## regular Hf-O bond near the a-HfO₂/a-InGaZn₄O₇ interface, 1.7 Å into the amorphous HfO2 from interface 2, total charge 0, reaction: Hf-O + H2 → Hf-H + H-O
DFT-HSE06 results
remark: one path at one site in one model; not checked against measurements
forward reaction barrier: 0.35 eV
activation energy for the reverse reaction, Ea,r: 0.63 eV
energy of the final state relative to the initial state: -0.28 eV